DFT results

Pb3O4 in P42/mbc, Si substituting for Pb (6-fold site), 1 in 12 by MN12-SX → calculated largest eigenvalue gap in the neighborhood of the Fermi level 2.179 eV, calculated energy gap between occupied and unoccupied states 2.179 eV; vs measured: Pb3O4 (P42/mbc): band gap = 2.1 eV (n-type)
K2Se3Sn in P-1, neutral Se on the Sn site (Se_{Sn}), 36-atom cell by DFT-HSE06 → calculated largest eigenvalue gap in the neighborhood of the Fermi level 2.214 eV, calculated energy gap between occupied and unoccupied states 2.214 eV